With PBEsol, we obtain for Na$_{2}$AgAuS$_{2}$ [Ibam] a magnetization M of 0.00 Bohr magnetons per atom.